Computed values

the reaction MoO2I2(g) + 4 CH3OH(g) → Mo(s) + 4 HCHO(g) + 2 H2(g) + I2(g) + 2 H2O(g) was studied in optB88-vdW//rev-vdW-DF2 (remark: this method missed its lab check, putting depositions too far uphill), where its electronic contribution to the reaction energy equals 5.32 eV, its ΔrG at 200 °C, pi = 1 bar for every gas equals 2.17 eV, its ΔrG at 300 °C, pi = 1 bar for every gas equals 1.67 eV and its ΔrG at 400 °C, pi = 1 bar for every gas equals 1.16 eV. Within r2SCAN+rVV10, a 2-atom Re cluster on α-cristobalite SiO2(101) with 4.9 single silanols per nm² (lowest heaped or upright form) is found to have a shortest Re-Re bond length in the cluster of 2.07 angstrom, a distance to the nearest surface O atom of 2.14 angstrom, a total Bader charge of the cluster of 0.12 e, a sum of the Hirshfeld spin moments of the cluster atoms of 1.9 μB and a cluster–substrate binding energy excluding the relaxation of the detached cluster (positive = bound) of 1.28 eV. Within HSE06 on r2SCAN+rVV10 geometries, an α-In2Se3-type AlInTe3 monolayer ordered Te-Al-Te-In-Te upward (relaxed from a polar start, fourfold metal below and sixfold above) (remark: not checked against measurements; another form is lower than the polar one) is found to have an out-of-plane 2D polarization (positive upward) of -9.92 pC/m and an electric potential of the vacuum above relative to the vacuum below of -1.120 V. Within DFT-r2SCAN, an extra Mg atom in hydrogenated amorphous silicon carbonitride (SiCN:H) with 21% H (charge 0, mean over cells' lowest sites) (remark: this method missed its lab check; the glass is a bond-switching model; the guest binds to a flaw of the glass in some cells) is found to have a shortest interatomic distance from Mg of 1.96 angstrom. Within DFT-HSE06, Al-site Mn in zincblende AlAs (in its lowest form at each charge) (remark: not checked against measurements) is found to have a (-1/0) acceptor level above the valence band of 0.36 eV, a ∂(ε(0/-1) − E_VBM)/∂P of 10 meV/GPa and a pressure coefficient of the (0/-1) transition level relative to the conduction band, as depth below the CBM of -31 meV/GPa. Within optB86b-vdW, a bilayer of H-WSTe (S-W-Te from the bottom) midway between AbA BcB and AbA CaC stacking (sites lettered from the bottom, anions in capitals) (remark: not checked against measurements; rough, as the gap is nearly or fully closed) is found to have a ΔV (top vacuum − bottom vacuum) of 2604.6 mV. Within HISS, a regular Si atom (as a self-trapping site) near the interface of HfO2/SiO2 on Si(110) (1.6 Å into the amorphous SiO2 from interface 3, the second interface of SiO2 with HfO2, at a site bonded to 4 O) (remark: one site in one model; shallow levels aren't counted) is found to have a thermodynamically stable charge state across the entire band gap of Si of 0.00 e. Within r2SCAN on HSE06 geometries, Hf-site Ge in zircon-type HfO4Si (charge +1, spin 1/2, about C1 symmetry, nucleus: O with 1 Si at 1.57 Å and 1 Hf at 2.08 Å, 2.56 Å from the atom with the most spin) is found to have a N↑ − N↓ in the atom's Voronoi cell of 0.105 electrons.